Computed values

Ba2YAuO6 (Fm-3m) was studied in hybrid DFT (HSE06), where its calculated largest energy gap near the Fermi level equals 3.392 eV and its calculated ε(lowest unoccupied) − ε(highest occupied) equals 3.392 eV.

A neutral Y vacancy in YNiBi (I-4m2) (under +2% of biaxial strain in the (001) plane, 24-atom cell, from the pure elements) was studied in PET-OMat-S (machine-learned potential), where its formation energy equals 3.39 eV.

Within hybrid DFT (HSE06), a neutral Hf-on-Ti antisite (site 1 of 3) in Ti3Hf2C2N3 (Imm2) (50-atom cell) is found to have an average DOS within approximately ±0.4 eV of the Fermi level of 0.270 states/eV per atom.

The neutral point defect v_Zr (site 4 of 4) in Zr4VC2N3 (Imm2) (30-atom simulation cell) was studied in SCAN+rVV10, where its average DOS within approximately ±0.4 eV of the Fermi level equals 0.308 states/eV per atom.

The point defect Ba_Mg in MgVI4 (R-3m) (1 out of 4) was studied in PBEsol+DMFT, where its maximum long-time d-shell magnetic moment in the paramagnetic phase equals 3.026 Bohr magnetons and its maximum instantaneous local moment of a d shell equals 3.111 Bohr magnetons.

The point defect Bi_Ge (next to 2 Ge, 5 Hf and 4 Mo) in Hf5Mo5Ge6 (P321) (1 out of 12) was studied in r2SCAN+SOC (remark: doubtful: it includes the strain energy of another functional's geometry), where its ΔE_sub equals 2.64 eV.

ZnMn2SnO6 (R3) was studied in hybrid DFT (HSE06), where its calculated ε(lowest unoccupied) − ε(highest occupied) equals 1.181 eV and its highest spin magnetic moment among all atomic sites equals 4.221 Bohr magnetons.

The point defect Sn_As in Sr4As2Te (I4_1/amd) (1 out of 8) was studied in PET-OMAD-S+D3(BJ) (machine-learned potential), where its ΔE_sub equals 2.40 eV.